Simulation summary

Task: estimate the r2SCAN on r2SCAN+rVV10 geometries result for a B atom (bonded to 3 Cl, and to 2 Cu of the surface) of intact adsorbed BCl3 on bare Cu(100) (coverage 0.99 per nm²).
Answer: Bader charge of B (ground state) 1.35 e, Bader charge of B (with the core hole, counting its charge) 0.16 e and adsorbate's gain of Bader electrons with the core hole (which overstates the charge transfer) 0.94

Q: What does r2SCAN on r2SCAN+rVV10 geometries give for a B atom (bonded to 4 H and B; 1.5 Å above the adsorbate-free surface's top heavy atom) of intact adsorbed B2H6 on bare, unpassivated (001) surface of the monoclinic polymorph of HfO2 (areal coverage of 0.95 per square nanometer) (remark: the surface is metastable, as it has a lower form; at best metastable, as a reacted form is lower; a bond of the surface opens)?
A: The Bader charge of B (ground state) is 1.80 e, the Bader charge of B (with the core hole, counting its charge) is -0.20 e and the adsorbate's gain of Bader electrons with the core hole (which overstates the charge transfer) is 0.23.

Task: estimate the r2SCAN on r2SCAN+rVV10 geometries result for a B atom (bonded to 3 H, and to O of the surface) of intact adsorbed BH3 on bare α-Al2O3 (0001) substrate (areal coverage of 0.73 per square nanometer).
Answer: Bader charge of B (ground state) 1.90 e, Bader charge of B (with the core hole, counting its charge) 0.31 e and adsorbate's gain of Bader electrons with the core hole (which overstates the charge transfer) 0.46

Q: What does r2SCAN give for an extra B atom in amorphous Ti60Ni40 (in one cell, at the highest saddle of the easiest endless path, with nearby atoms Ni 1.88, Ni 1.93, Ti 2.17, Ti 2.23, Ti 2.25, Ti 2.41 Å away) (remark: a learned potential made the glass)?
A: The Bader charge of B is -1.07 e, the rough partial volume of B is 9.6 Å³, the change in the cell's magnetic moment on adding B is -0.70 μB and the largest displacement of a host atom (one of Ni) is 0.69 Å.